Task: estimate the r²SCAN shifted to the HSE06 gap result for B2 La1 O6 Sc1 [R3̄].
Answer: photon energy at which the direct absorption coefficient reaches 1 μm⁻¹ 6.66 eV, computed absorption onset energy minus bandgap 0.00 eV, photon energy at which the direct absorption coefficient reaches 10 μm⁻¹ 6.81 eV, absorption coefficient at 589 nm from direct transitions 0.00 per μm and theoretical maximum power conversion efficiency of a 0.5 μm thick solar cell from direct absorption 0.0 %

Q: What does r2SCAN give for Ga3 Mg3 Ni1 [C2/m]?
A: The stiffness matrix element C11 is 127 GPa, the stiffness matrix element C12 is 44.0 GPa, the stiffness matrix element C13 is 41.8 GPa, the stiffness matrix element C22 is 91.6 GPa, the stiffness matrix element C23 is 55.5 GPa and the stiffness matrix element C33 is 103 GPa.

Q: What does r2SCAN give for O1 Sc2 Sn2 Y2 [I4/mmm]?
A: The CIE L* is 75, the a* coordinate in CIELAB color space is -4, the color parameter b* is 11 and the metric chroma C*ab is 11.

Q: What does r2SCAN give for Ag1 Cu3 Y4 [Pmmm]?
A: The bulk modulus is 74 GPa.

Q: What does r2SCAN give for Ti3TaCo2 [P4/mmm]?
A: The Im ε_inter at ħω = 0.5 eV is 63, the Im ε_inter at ħω = 0.75 eV is 48, the Im ε_inter at ħω = 1 eV is 37, the Im ε_inter at ħω = 1.25 eV is 29, the Im ε_inter at ħω = 1.5 eV is 26 and the Im ε_inter at ħω = 2 eV is 22.

Q: What does r2SCAN give for Nb2 Sb1 Ta1 [Ama2]?
A: The bulk modulus is 187 GPa.

Q: What does r2SCAN give for Sb1 Zr2 [I4/mmm]?
A: The ωp is 3.62 eV, the rms electron group velocity at EF is 4.27 ×10⁵ m/s, the product of resistivity and mean free path is 17.4 ×10⁻¹⁶ Ω m², the ωp,min is 2.50 eV, the max. plasma freq. is 4.07 eV and the ρλ product along the best axis is 14.3 ×10⁻¹⁶ Ω m².

Q: What does r²SCAN+U give for Fe1 Ir1 O6 Pd1 [P3̄1c]?
A: The stiffness matrix element C11 is 324 GPa, the stiffness matrix element C12 is 152 GPa, the stiffness matrix element C13 is 140 GPa, the stiffness matrix element C33 is 227 GPa, the stiffness matrix element C44 is 115 GPa and the stiffness matrix element C15 is -2.3 GPa.

Task: estimate the r2SCAN result for Ir1 Y3 [Cmcm].
Answer: magnetic polarization J 0.036 T and spin polarization at EF 9 %

Q: What does r2SCAN give for Ag2 Y1 [I4/mmm]?
A: The mean Bader basin volume V_Bader of Y is 15.7 Å3 and the mean Bader basin volume V_Bader of Ag is 24.0 Å3.

Q: What does r2SCAN give for Bi2 Pd4 Pt1 [C2/m]?
A: The modulus of elasticity in shear is 28.9 GPa, the Young's modulus is 80.6 GPa, the Poisson ratio is 0.39, the mass density is 13.1 g/cc, the bulk modulus under hydrostatic loading is 127 GPa and the elastic anisotropy index Aᵁ is 1.3.

Q: What does r²SCAN+rVV10 give for C₁₂H₁₂Cl₄CuN₂ [P1̄]?
A: The mean Bader basin volume V_Bader of N is 13.2 Å3, the mean Bader basin volume V_Bader of H is 5.1 Å3, the mean Bader basin volume V_Bader of Cu is 12.3 Å3, the mean Bader basin volume V_Bader of C is 9.9 Å3 and the mean Bader basin volume V_Bader of Cl is 31.5 Å3.